First-principles data

compound; symmetry; functional; result
Nb2Mo3O14; P21/m; r2SCAN+U; "electronic contribution to the dielectric constant 4.96; frequency of the lowest-lying optical mode 19 cm⁻¹; highest zone-centre vibrational frequency including the LO shift 1036 cm⁻¹; largest principal component of the Born dynamical charge on molybdenum 9.27 e; highest principal index of refraction 2.39"
Na2Si2O5; Pbcn; r2SCAN meta-GGA; "electronic contribution to the dielectric constant 2.27; frequency of the lowest-lying optical mode 32 cm⁻¹; highest zone-centre vibrational frequency including the LO shift 1245 cm⁻¹; polar coupling factor 1/ε(∞) − 1/ε(0) 0.233"
Na3Ag2AuS3; Fddd; r2SCANh; "electronic contribution to the dielectric constant 4.53; lowest Γ-point optical vibrational wavenumber 18 cm⁻¹; highest zone-centre vibrational frequency including the LO shift 363 cm⁻¹"
NaLiMgAlBTe5; C2221; B3LYP; "electronic contribution to the dielectric constant 5.54; lowest Γ-point optical vibrational wavenumber 35 cm⁻¹; highest zone-centre vibrational frequency including the LO shift 509 cm⁻¹"
ordered PbZr0.75Ti0.25O3; R3m; HSE06 hybrid DFT; "electronic contribution to the dielectric constant 5.35; lowest Γ-point optical vibrational wavenumber 22 cm⁻¹; highest zone-centre vibrational frequency including the LO shift 814 cm⁻¹"
pyrochlore Cd2Nb2O7; -; HSE06 hybrid DFT; "electronic contribution to the dielectric constant 5.24; lowest Γ-point optical vibrational wavenumber -122 cm⁻¹; highest zone-centre vibrational frequency including the LO shift 906 cm⁻¹"
La4MgAl2SiO12; R-3; r2SCAN meta-GGA; "electronic contribution to the dielectric constant 4.39; lowest Γ-point optical vibrational wavenumber 38 cm⁻¹; highest zone-centre vibrational frequency including the LO shift 772 cm⁻¹; average frequency ω_avg of the polar lattice vibrations 178 cm⁻¹"
MgGa(CN2)N; P3m1; r2SCANh; "electronic contribution to the dielectric constant 3.77; lowest Γ-point optical vibrational wavenumber 81 cm⁻¹; highest zone-centre vibrational frequency including the LO shift 2412 cm⁻¹"